Q: What does r2SCAN give for trigonal Mo₂SnS₆ (space group P3̄m1, No. 164) (fixed Zr₂SnS₆ cell)?
A: The D(E) averaged from about 0.2 eV below to about 0.2 eV above E_F is 0.636 states/eV per atom.

Task: estimate the HSE06 result for Ti₂AlC MAX phase (space group P6₃/mmc, No. 194) (-2% [0001] uniaxial strain).
Answer: D(E) averaged from about 0.2 eV below to about 0.2 eV above E_F 0.241 states/eV per atom, strain energy per atom 5.099 meV per atom and applied uniaxial stress (σ > 0 for tension) -6.061 GPa

Q: What does HSE06 give for L12 VRh₃ ((001) plane strained biaxially by -1.6%) (remark: doubtful: the average over energy may be far from the value at the Fermi level itself, and can even change the other way)?
A: The D(E) averaged from about 0.2 eV below to about 0.2 eV above E_F is 0.350 states/eV per atom.

Task: estimate the vdW-DF-C09 result for trigonal GeSnS₂Te₂ (space group P3̄m1, No. 164).
Answer: D(E) averaged from about 0.2 eV below to about 0.2 eV above E_F 0.498 states/eV per atom